DFT results

Calculations on ilmenite-type CdGeO$_{3}$ (absolute temperature 300 K) with r²SCAN yield a frequency at 50% cumulative lattice thermal conductivity for 100 nm grains of 80 cm-1 and a frequency at 90% cumulative lattice thermal conductivity for 100 nm grains of 239 cm-1.
Calculations on SnTiO$_{4}$ (space group I-4m2, No. 119) (absolute temperature 300 K) with r²SCAN yield a frequency at 50% cumulative lattice thermal conductivity for 100 nm grains of 110 cm-1 and a frequency at 90% cumulative lattice thermal conductivity for 100 nm grains of 282 cm-1.
With r²SCAN, we obtain for Ta$_{2}$Zn$_{4}$O$_{9}$ (space group P-3c1, No. 165) (absolute temperature 300 K) a frequency at 50% cumulative lattice thermal conductivity for 100 nm grains of 63 cm-1 and a frequency at 90% cumulative lattice thermal conductivity for 100 nm grains of 270 cm-1.
Calculations on RuSi2 (space group Cmce) (at 300 K) with r²SCAN yield a frequency at 50% cumulative lattice thermal conductivity for 100 nm grains of 125 cm-1 and a frequency at 90% cumulative lattice thermal conductivity for 100 nm grains of 293 cm-1.
With r2SCAN+rVV10, we obtain for UBaTe$_{4}$ (space group C2/m, No. 12) (absolute temperature 600 K) a frequency at 50% cumulative lattice thermal conductivity for 100 nm grains of 37 cm-1 and a frequency at 90% cumulative lattice thermal conductivity for 100 nm grains of 90 cm-1.
With r2SCAN+U, we obtain for Ta$_{2}$NiO$_{6}$ (space group P321, No. 150) (absolute temperature 300 K) a frequency at 50% cumulative lattice thermal conductivity for 100 nm grains of 77 cm-1 and a frequency at 90% cumulative lattice thermal conductivity for 100 nm grains of 208 cm-1.
With r²SCAN, we obtain for CoGa2Se4 (space group I-4) (at 300 K) a frequency at 50% cumulative lattice thermal conductivity for 100 nm grains of 53 cm-1 and a frequency at 90% cumulative lattice thermal conductivity for 100 nm grains of 97 cm-1.
Calculations on PtPdS$_{2}$ (space group Pmmm, No. 47) (absolute temperature 300 K) with r²SCAN yield a frequency at 50% cumulative lattice thermal conductivity for 100 nm grains of 87 cm-1 and a frequency at 90% cumulative lattice thermal conductivity for 100 nm grains of 166 cm-1.
Calculations on SnCu$_{2}$BaSeS$_{3}$ (space group P1, No. 1) (absolute temperature 300 K) with r2SCAN+rVV10 yield a frequency at 50% cumulative lattice thermal conductivity for 100 nm grains of 39 cm-1 and a frequency at 90% cumulative lattice thermal conductivity for 100 nm grains of 89 cm-1.
With r²SCAN, we obtain for marcasite-type OsP2 (space group Pnnm) (at 600 K) a frequency at 50% cumulative lattice thermal conductivity for 100 nm grains of 118 cm-1 and a frequency at 90% cumulative lattice thermal conductivity for 100 nm grains of 325 cm-1.
Calculations on CaLaMgAl$_{2}$Si$_{3}$O$_{13}$H (space group P2$_{1}$/m, No. 11) (absolute temperature 300 K) with r²SCAN yield a frequency at 50% cumulative lattice thermal conductivity for 100 nm grains of 98 cm-1 and a frequency at 90% cumulative lattice thermal conductivity for 100 nm grains of 429 cm-1.
With r2SCAN+U, we obtain for double perovskite Ba2MnMoO6 (space group Fm-3m) (at 600 K) a frequency at 50% cumulative lattice thermal conductivity for 100 nm grains of 81 cm-1 and a frequency at 90% cumulative lattice thermal conductivity for 100 nm grains of 250 cm-1.